First-principles data

elemental silicon, Bi_{Si}–v_{Si} center, spin-polarized, total moment 2 μB at charge state +1 and 1 μB at charge state 0 | DD-r²SCAN + one-dimensional multiphonon theory with HSE06 coupling (remark: the spin is unsure; may be a broken-symmetry spin state; such values missed their lab check badly, and real capture can be far faster) | σp(T = 300 K) for direct multiphonon capture of a hole at a defect of charge 0: 1.2e-15 cm²